V2Co2GaSb (I-42d, #122), at 300 kelvin / DFT-r2SCAN / lattice thermal conductivity within one 100 nm grain (a): 9.0 W/(m K) / lattice thermal conductivity within one 100 nm grain (b): 9.0 W/(m K) / lattice thermal conductivity within one 100 nm grain (c): 7.2 W/(m K)
SrSF (Cmce, #64), holes / HSE06+SOC / Seebeck coefficient at 600 K (doping 1e+18 per cm³): 609 μV/K / Seebeck coefficient at 600 K (doping 1e+19 per cm³): 411 μV/K / Seebeck coefficient at 600 K (doping 1e+20 per cm³): 213 μV/K / Seebeck coefficient at 600 K (doping 1e+21 per cm³): 45 μV/K